Calculated properties

Ge$_2$BiSbTe$_5$ (No. 8)
functional: r²SCAN
remark: doubtful: the k-mesh, or the interpolation on it, may be too coarse
formation energy referenced to the Cm phases of Ge$_2$Sb$_2$Te$_5$ and Ge$_2$Bi$_2$Te$_5$: 3.480 meV/atom